Simulation summary

amorphous Ge26As15Se59 was studied in r²SCAN+rVV10 (remark: a learned potential made the glass), where its density equals 4.29 g/cm³.